Computed values

Formula  Symmetry  System  Theory  Distance from the Ti atom to its nearest neighbour, O (charge -2) [Å]
ZrSiO4  I41/amd  interstitial Ti  HSE06  2.03